Calculated properties

With HSE06 ΔSCF, we obtain for a Si atom (bonded to 2 O at 1.62 to 1.64 Å and 2 N at 1.70 to 1.78 Å; bonded to the added O; 3.5 Å into the amorphous Si4O5N2 from the interface) at an N dangling bond (backed by two Si) with O in place of the N (charge 0; 3.6 Å into the amorphous Si4O5N2 from the interface) in a stack of Si₄O₅N₂ on (001)-oriented Si (remark: atoms' shifts narrowly missed their lab check; one small model of the interface; the frozen core made Si's shifts 12% too large in test molecules; includes this model's interface dipole) a core-level Si 2p binding-energy shift (relative to the mean line inside the Si without the defect) of 3.15 eV. With RPBE//r2SCAN+rVV10, we obtain for the ligand transfer F* + Ga(CH3)3 → CH3* + GaF(CH3)2, which hands CH3 to a top Hf atom (originally bonded to 6 F) on HfF₄ (100) surface (1.52 nm² slab cell) (remark: not checked against measurements) an energy of the most strongly bound state found (relative to the separated reactants) of 0.18 eV and a reaction energy (from the most strongly bound state found to the separated products) of 0.85 eV. Calculations on the band of the antisymmetric Si-C stretch of CH3 bonded to Si (mixed with the rock of CH3 bonded to Si; skeletal bend at Si bonded to two C and two N; the higher in wavenumber of 2 such; one mode per cell) at the reacting site after the step N-H* + SiMe2(NMe2)2 → N-SiMe2(NMe2)* + HNMe2 on β-Si₃N₄(0001) covered with NH₂ (6.0 nm⁻²) and NH (6.0 nm⁻²) (1.5 nm² per periodic cell) with rev-vdW-DF2 (remark: not checked against measurements; the product may have lower forms) yield an infrared intensity (per cell, field normal to the surface) of 7.8 km/mol. With HSE06, we obtain for a defect pair of interstitial F and Ca incorporated on the Ga sublattice in GaN (global-minimum configuration found for each charge state) (remark: not checked against measurements) a change in formation energy at a hydrostatic volume change of -1.5% (charge -1, Fermi level at the valence band top) of 340 meV, a change in formation energy at a hydrostatic volume change of +1.5% (charge -1, Fermi level at the valence band top) of -333 meV, a change in formation energy at -2% biaxial strain in the (001) plane (charge -1, Fermi level at the valence band top) of 681 meV, a change in formation energy at +2% biaxial strain in the (001) plane (charge -1, Fermi level at the valence band top) of -847 meV, a change in formation energy at -1% strain under uniaxial stress along [100] in the most favourable orientation (charge -1, Fermi level at the valence band top) of 67 meV and a change in formation energy at +1% strain under uniaxial stress along [100] in the most favourable orientation (charge -1, Fermi level at the valence band top) of -173 meV. With DD-PBE0 on HSE06 geometries, we obtain for a defect pair of substitutional Se and substitutional Al in Si (charge 0, spin 1/2, about C3v symmetry, nucleus: Al with 3 Si at 2.41 Å and 1 Se at 2.55 Å, part of the defect, 4.04 Å from the atom with the most spin) (remark: probably depends on the cell's size; the isotropic part lacks core polarization) an isotropic ²⁷Al hyperfine coupling a of 2.18 MHz and an axial ²⁷Al hyperfine coupling b (A∥ = a + 2b) of 2.10 MHz. Calculations on CH₂CHCH₂ adsorbed on the N/Ti-terminated TiN(100) surface with rev-vdW-DF2 yield a shortest bond from adsorbate C to surface Ti of 2.41 Å, a longest C-H bond length within the adsorbate of 1.10 Å and a C-C bond length within the adsorbate of 1.40 Å. With r²SCAN, we obtain for a free-standing 0.73 nm thick (100) film of PtAl in P2₁3 (6 atomic layers thick, Al/Pt termination on both sides, each cut 0.92 Å above the adjacent Al/Pt layer, ordered Cl adsorption on the top side at a coverage of 4.2 atoms/nm²) (remark: not checked against measurements) an adsorption energy per Cl atom (against ½ Cl2, negative if bound, without zero-point energy) of -2.18 eV. Calculations on an O vacancy with added H near the interface of amorphous HfO2 on amorphous SiO2 (2.7 Å into the amorphous HfO2 from interface 1) with HSE06 (remark: one site in one model; the passivant doesn't stay bonded at the defect) yield a net spin moment (charge state +3) of 0.00 μB, a length of the H atom's shortest bond, to O (charge state +3) of 0.998 Å and an intrinsic atomic orbital (IAO) charge of the H atom (charge state +3) of 0.38 e. With optB88-vdW//rev-vdW-DF2, we obtain for the decomposition of surface-bound HCN to surface-bound CH and N on Ir(111) already carrying 3.9 N adatoms per nm² (slab cell with a surface area of 1.03 nm²) (remark: the same calculation in rev-vdW-DF2 missed its lab check on clean surfaces' barriers; the barrier may be too high, as the path starts above the reactants' lowest state; the layer rearranges into a higher form than its reference, and a lower one may exist; any barrier to entering the layer is left out) an energy of the transition state relative to the gas-phase reactant of 0.45 eV. With HISS, we obtain for interstitial C close to the interfaces between SiO₂ and both polar basal faces of 4H-SiC (model 3) (4H-SiC(0001) Si-face/SiO₂ interface 1, site 1.5 Å on the 4H-SiC side, 2 C and 1 Si bonds at charge +2 vs. 1 C and 3 Si bonds at charge -2) (remark: one site in one model; its depth differs with its charge; the same calculation in HSE06 missed its lab check) a transition level above valence band of 4H-SiC (0/-1) of 2.89 eV and a transition level above valence band of 4H-SiC (-1/-2) of 3.65 eV. With B3LYP-D4/C-PCM, we obtain for the sixth transition state in the aqueous cleavage of the Si-N bond of SiF2-NH in the ring SiF2NH(SiH2NH) (a cluster model of silicon nitride) by water (helped by H3PO4) (3 further explicit waters, etchant at 1 mol/L, associative path; at this point: Si-N breaks) a Si-N distance (bond to the leaving group) of 2.436 Å and a magnitude of the imaginary frequency of 136 cm-1. Calculations on the intermediate state in Si-O bond cleavage by HF₂⁻(aq) in SiO₂ represented by the cluster Si(OH)₂F-OSi(OH)₃ (no further explicit waters, etchant at 1 mol/L, associative path; at this point: adduct) with B3LYP-D4/C-PCM yield a Si-O distance (bond to the leaving group) of 1.669 Å. Calculations on Pd incorporated on the Zn sublattice in Zn₄SeS₃ in P4̄3m (alloy with ordered site occupancies) with DD-RSH-CAM yield a highest stable charge of 1 e and a lowest stable charge of -2 e. With r²SCAN, we obtain for a Ga dangling bond (backed by two As and one O) near the interface of Al2O3 on cation-terminated In0.5Ga0.5As(001) (0.5 Å into the In0.5Ga0.5As from interface 2, the lower cation-terminated (001) face of In0.5Ga0.5As against Al2O3, total charge 0, reaction: Ga• + HCl → Ga-Cl + H) (remark: one path at one site in one model; the dangling bond's spin starts on another atom; not checked against measurements) a reaction energy from separated reactants to separated products of 0.54 eV. With LAK on r2SCAN geometries, we obtain for an O atom (bonded to 2 In and 1 Ga; 2.77 Å from the defect) at an O vacancy holding one H (charge +1; as H on metal; the missing O was bonded to 3 In and 1 Zn; nearest metals In at 2.1 Å, In at 2.2 Å, Zn at 2.2 Å, In at 2.4 Å and Ga at 2.9 Å) in amorphous In-Ga-Zn oxide (In:Ga:Zn = 3:1:1) (remark: such values missed their lab check; a learned potential made the glass) a quadrupole coupling C_Q of ¹⁷O of 5.16 MHz. Calculations on the process NH₂OH + SiH(GeH₃)₃ → Si(GeH₃)₃(ONH₂) + H₂ in the aqueous phase (1 mol dm⁻³ in pure water, undissociated forms, no explicit solvent) with r2SCAN-D4/SMD//B3LYP-D4 (remark: checked against only a few measurements) yield a Gibbs energy of reaction at 25 °C of -36.9 kJ/mol.